Simulation summary

When Cu with 0.09% Zr, 200 nm grains and Σ5(310) boundaries is calculated with PBE with saddles, the residual solute content in the grains is 0.033 at%, the E$_{seg}$ is -1.63 eV and the log₁₀ of the time to failure in hours is 6.40.

We ran PBE with saddles on 0.1% Zr-doped Cu with 200 nm grains and Σ5(310) GBs and found that its residual solute content in the grains is 0.043 at%, its E$_{seg}$ is -1.63 eV and its log₁₀ of the time to failure in hours is 6.40.

We ran PBE segregation energy in McLean's isotherm on 0.09% Ta-doped Cu with 200 nm grains and Σ5(100) twist GBs and found that its residual solute content in the grains is 0.055 at%.

When 0.105% B-doped Cu with 120 nm grains and Σ5(310) GBs is calculated with PBE segregation energy in McLean's isotherm, the residual solute content in the grains is 0.009 at%.